LiBa2RuO6 [Fm-3m] by HSE06 hybrid DFT -> calculated E$_{gap}$ 0.00 eV